baddeleyite (zirconium(IV) oxide), Ge-Sc pair (Ge_Zr–Sc_Zr), charge 0, spin 1/2, about C1 symmetry, nucleus: O with 3 Zr at 2.11 to 2.17 Å and 1 O at 2.16 Å, 2.16 Å from the atom with the most spin
functional: PBEsol on HSE06 geometries
remark: a lower, rearranged state exists
a_iso(¹⁷O): -47.7 MHz
anisotropic part b of the ¹⁷O hyperfine interaction (A∥ = a_iso + 2b): -64.6 MHz
C_Q(¹⁷O): -5.44 MHz
net spin within the atom's Voronoi cell: 0.409 electrons

rutile (titanium(IV) oxide), Tc on the Ti site, charge -1, spin 1, about D2h symmetry, nucleus: O with 2 Ti at 1.94 to 1.95 Å and 1 Tc at 2.00 Å, 2.0 Å from the atom with the most spin, mean of 2 alike
functional: DD-PBE0 on HSE06 geometries
a_iso(¹⁷O): 3.15 MHz
anisotropic part b of the ¹⁷O hyperfine interaction (A∥ = a_iso + 2b): 1.88 MHz
C_Q(¹⁷O): -2.34 MHz
net spin within the atom's Voronoi cell: 0.067 electrons

cubic yttrium sesquioxide, Fe on the Y site, charge -2, spin 3/2, on the Y site with 6 O at a mean 2.28 Å, about C1 symmetry, nucleus: O with 4 Y at 2.22 to 2.29 Å, 3.72 Å from the atom with the most spin
functional: HSE06
a_iso(¹⁷O): 3.73 MHz
anisotropic part b of the ¹⁷O hyperfine interaction (A∥ = a_iso + 2b): 0.68 MHz
net spin within the atom's Voronoi cell: -0.045 electrons
integrated s spin density inside the atomic PAW sphere: -0.001 electrons
p-orbital spin population in the atom's PAW sphere: -0.011 electrons

beta-gallium sesquioxide, Li-Sn pair (Li_Ga–Sn_Ga), charge +1, spin 1, on the Ga site with 4 O at a mean 1.84 Å and the Ga site with 6 O at a mean 2.00 Å, about Cs symmetry, nucleus: O with 3 Ga at 1.85 to 1.96 Å, 2.51 Å from the atom with the most spin, mean of 2 alike
functional: r2SCAN on HSE06 geometries
remark: in a test radical the isotropic part was over 25% off the all-electron value
a_iso(¹⁷O): -18.0 MHz
anisotropic part b of the ¹⁷O hyperfine interaction (A∥ = a_iso + 2b): -12.4 MHz

monoclinic HfO2 [P21/c], Pb on Hf's site, charge -1, spin 1/2, about C1 symmetry, nucleus: O with 3 Hf at 2.12 to 2.19 Å and 1 Pb at 2.30 Å, 2.3 Å from the atom with the most spin
functional: HSE06
remark: this charge is never the stable one
a_iso(¹⁷O): -74.5 MHz
anisotropic part b of the ¹⁷O hyperfine interaction (A∥ = a_iso + 2b): -16.6 MHz
C_Q(¹⁷O): -1.05 MHz
asymmetry parameter of the electric-field-gradient (EFG) tensor: 0.19
net spin within the atom's Voronoi cell: 0.106 electrons
integrated s spin density inside the atomic PAW sphere: 0.009 electrons

wurtzite zinc monoxide [P63mc], Mo on the Zn site, charge +2, spin 1, about C3v symmetry, nucleus: O with 4 Zn at 1.92 to 1.99 Å, 4.35 Å from the atom with the most spin, mean of 6 alike
functional: HSE06
a_iso(¹⁷O): -0.96 MHz
anisotropic part b of the ¹⁷O hyperfine interaction (A∥ = a_iso + 2b): -0.25 MHz
C_Q(¹⁷O): -0.57 MHz
asymmetry parameter of the electric-field-gradient (EFG) tensor: 0.22
net spin within the atom's Voronoi cell: 0.002 electrons
p-orbital spin population in the atom's PAW sphere: 0.001 electrons

alpha-Al2O3 [R-3c], Cl on O's site next to Zn on Al's site, charge +1, spin 1/2, about C1 symmetry, nucleus: O with 3 Al at 1.87 to 2.03 Å, with the most spin
functional: r2SCAN on HSE06 geometries
remark: in a test radical the isotropic part was over 25% off the all-electron value
a_iso(¹⁷O): -89.3 MHz
anisotropic part b of the ¹⁷O hyperfine interaction (A∥ = a_iso + 2b): -104 MHz

alpha-quartz silicon(IV) oxide, Hf-Hf pair (Hf_Si–Hf_Si), charge +1, spin 1/2, about C1 symmetry, nucleus: O with 2 Hf at 2.08 to 2.14 Å, with the most spin
functional: DD-PBE0 on HSE06 geometries
a_iso(¹⁷O): -52.8 MHz
anisotropic part b of the ¹⁷O hyperfine interaction (A∥ = a_iso + 2b): -133 MHz
C_Q(¹⁷O): -15.7 MHz
net spin within the atom's Voronoi cell: 0.924 electrons

hafnon (hafnium(IV) silicate), Y-Y pair (Y_Hf–Y_Hf), charge 0, spin 1, about C2h symmetry, nucleus: O with 1 Si at 1.68 Å and 2 Y at 2.35 to 2.45 Å, with the most spin, mean of 2 alike
functional: DD-PBE0 on HSE06 geometries
a_iso(¹⁷O): -22.5 MHz
anisotropic part b of the ¹⁷O hyperfine interaction (A∥ = a_iso + 2b): -60.2 MHz
C_Q(¹⁷O): -13.8 MHz
net spin within the atom's Voronoi cell: 0.801 electrons

HfZrO4 [Pc], F on O's site next to Ti on Hf's site, polar orthorhombic phase, Hf and Zr in alternate (001) planes, charge -1, spin 1, on the O site with 2 Hf and 1 Zr at a mean 2.11 Å, about C1 symmetry, nucleus: O with 2 Zr at 2.11 to 2.18 Å, 1 Ti at 2.16 Å and 1 Hf at 2.17 Å, 2.16 Å from the atom with the most spin
functional: r2SCAN on HSE06 geometries
remark: in a test radical the isotropic part was over 25% off the all-electron value
a_iso(¹⁷O): 0.70 MHz
anisotropic part b of the ¹⁷O hyperfine interaction (A∥ = a_iso + 2b): 0.60 MHz

rock-salt magnesium monoxide, F-Ga pair (F_O–Ga_Mg), charge +1, spin 1/2, about C4v symmetry, nucleus: O with 6 Mg at 2.07 to 2.14 Å, 3.67 Å from the atom with the most spin, mean of 4 alike
functional: r2SCAN on HSE06 geometries
remark: this charge is never the stable one; in a test radical the isotropic part was over 25% off the all-electron value
a_iso(¹⁷O): -4.31 MHz
anisotropic part b of the ¹⁷O hyperfine interaction (A∥ = a_iso + 2b): -0.52 MHz